With PBE, we obtain for dhcp Co a magnetic moment of 1.59 μB/atom. Experimentally, Co (α) has a saturation moment per atom of 1.71 μB.

Calculations on FeC2N2S2 (space group No. 12) with PBEsol yield a magnetic moment of 0.56 μB/atom.

Calculations on the (001) alpha-Fe surface (4.2 Å film) with PBE yield a magnetic moment of 2.82 μB/atom.

With PBEsol, we obtain for the (10-10) MnFeTe2 surface (space group No. 164) (14.1 Å film) a magnetic moment of 1.25 μB/atom.

Calculations on HfTiWVO8 (space group No. 6) with PBEsol yield a magnetic moment of 0.18 μB/atom.

With r2SCAN+rVV10, we obtain for NiClI (space group No. 160) a magnetic moment of 0.67 μB/atom.

With LDA+U, we obtain for VCrO2Cl2 (space group No. 25) a magnetic moment of 0.83 μB/atom.

With PBE, we obtain for the (100) orthorhombic YCrO3 surface (5.6 Å film) (remark: not the ground state) a magnetic moment of 0.60 μB/atom.

Calculations on CrZrN2 (space group No. 123) with PBEsol yield a magnetic moment of 0.72 μB/atom.

With r2SCAN, we obtain for Ti2FeCo (space group P4/mmm) (remark: doubtful) a magnetic moment of 0.25 μB/atom.

Calculations on CsVAs2Te7 (space group No. 5) with PBE yield a magnetic moment of 0.18 μB/atom.

With PBE, we obtain for the (111) surface of Ni3In (space group Pm-3m) (8.6 Å film) a magnetic moment of 0.21 μB/atom.